MnCo₂CuN (P4/mmm, #123) was studied in r²SCAN, where its electronic density of states near the Fermi level (within about 0.2 eV) equals 0.566 states/eV per atom, its spin polarization ratio near the Fermi energy equals -56.18 % and its max. atomic spin moment ms equals 3.244 Bohr magnetons.
Ni4Mg2In5Sn (P-42m) was studied in PET-OMat-S (machine-learned potential), where its K0 equals 72 GPa.
Within LDA, FeHCl6 (C2/m) (at 2 GPa) is found to have a max. atomic spin moment ms of 2.031 Bohr magnetons.
MgMn2Zn4O7 (R3m) was studied in SOGGA (remark: not the ground state; doubtful: it includes the strain energy of another functional's geometry), where its E_f equals -1.50 eV atom⁻¹.
InGaS₂Se (Cmc2₁, #36) (-2.25% uniaxial strain along [010], other dimensions held) was studied in SevenNet-0+D3(BJ) (machine-learned potential) (remark: without LO-TO splitting), where its highest phonon wavenumber at q = 0 (without LO–TO splitting) equals 346 1/cm.
Within SevenNet-0 (machine-learned potential), V₂Pd₅Pt (I4/mmm, #139) is found to have a K0 of 167 GPa.
MoGa (Cmcm) was studied in HSE12, where its atomic volume equals 14.9 Å³ per atom.
Within SevenNet-0 (machine-learned potential), In₅NAs₃Sb (R3m, #160) (remark: without LO-TO splitting) is found to have a highest phonon wavenumber at q = 0 (without LO–TO splitting) of 482 1/cm.